v2-sregTM run on CoPdPt2 (space group P4/mmm) finished: magnetic moment per atom = 0.72 μ_B/atom
DFT-LDA run on WNi7 (space group Fm-3m), +0.8% uniaxial strain along [111] (remark: doubtful) finished: magnetic moment per atom = 0.00 μ_B/atom